Computed values

At the PBE level, a (001)-oriented ST12 germanium surface (H-passivated thin film, t = 3.6 Å) shows an electron affinity (EA) of 3.06 eV.
According to r2SCAN, Heusler NbNi₂Al has a DOS within ~0.4 eV of EF of 0.635 states/eV per atom.
At the PBE level, a (100)-oriented Fe1 Ge4 Mn1 surface (I422) (5.9 Å thin film) shows a mean nearest-neighbour (NN) spacing of 2.452 Å, a film thickness measured between the outermost atomic centers of 4.374 Å and a shortest interatomic distance of 2.425 Å.
At the HSE06@PBE level, a (100)-oriented Al1 Ga2 In3 P6 surface (C2) (18.0 Å thin film) shows a calculated energy gap of 1.86 eV.